{"compound": "rhombohedral Ca₂BN₂Cl", "space_group": "R3̄m", "method": "PET-OMAD-S (machine-learned potential)", "stiffness matrix element C44 [GPa]": 8.47, "VRH Poisson's ratio": 0.356, "longitudinal sound velocity vl (polycrystalline) [km/s]": 5.822, "transverse wave speed cT in a polycrystalline solid [km/s]": 2.755, "Debye temperature ΘD from the average sound velocity [K]": 357.8}
{"compound": "rhombohedral InYH₆", "space_group": "R3̄m", "method": "PET-MAD-S 1.6 (machine-learned potential)", "stiffness matrix element C44 [GPa]": 17.43, "VRH Poisson's ratio": 0.267, "longitudinal sound velocity vl (polycrystalline) [km/s]": 4.620, "transverse wave speed cT in a polycrystalline solid [km/s]": 2.605, "Debye temperature ΘD from the average sound velocity [K]": 407.6}
{"compound": "Hf2N", "space_group": "R-3m", "method": "PET-OMAD-S (machine-learned potential)", "stiffness matrix element C44 [GPa]": 51.42, "VRH Poisson's ratio": 0.327, "longitudinal sound velocity vl (polycrystalline) [km/s]": 4.437, "transverse wave speed cT in a polycrystalline solid [km/s]": 2.250, "Debye temperature ΘD from the average sound velocity [K]": 303.7}
{"compound": "tetragonal PdCo₂Pt", "space_group": "P4mm", "method": "EAM (force field)", "stiffness matrix element C44 [GPa]": 97.35, "VRH Poisson's ratio": 0.363, "longitudinal sound velocity vl (polycrystalline) [km/s]": 4.712, "transverse wave speed cT in a polycrystalline solid [km/s]": 2.185, "Debye temperature ΘD from the average sound velocity [K]": 311.9}